First-principles data

PBEsol predicts that In8GaSn6 (0001) (R-3, No. 148) (12.7 Å thick layer) has a near-Fermi-level density of states (DOS, window half-width ≈ 0.2 eV) of 0.497 states/eV per atom.